When AlTaC2 [P63mc] is calculated with PET-OMat-S (machine-learned potential), the bulk elastic modulus is 161 GPa.
Experimentally, HfN (Fm-3m) has a bulk modulus of 306 GPa (rock salt, from single-crystal elastic constants). We ran RPBE+SOC on rock-salt HfN [Fm-3m] and found that its bulk elastic modulus is 251 GPa.
When Sc2AlN3 [P-3m1, no. 164] is calculated with PET-OMat-S (machine-learned potential), the bulk elastic modulus is 208 GPa.
When Sc3BTl [Pm-3m, no. 221] is calculated with DFT (LDA), the bulk elastic modulus is 86 GPa.
When Rb4Br3Cl [Pm-3m] is calculated with PET-OMAD-S (machine-learned potential), the bulk elastic modulus is 15 GPa.
When Zr2N2ClBr [Pmm2, no. 25] is calculated with PET-OMat-S+D3(BJ) (machine-learned potential), the bulk elastic modulus is 42 GPa.
When InAlBi2 [Amm2, no. 38] is calculated with RPBE, the bulk elastic modulus is 36 GPa.
When cubic perovskite RbMgF3 [Pm-3m] is calculated with DFT-PBEsol, the bulk elastic modulus is 72 GPa.